DFT results

a learned potential predicts that amorphous Ge40Si18S42 has a mass density (ρ) of 2.936 g cm⁻³, a number density of 37.16 atoms/nm³ and a MCN of 3.108.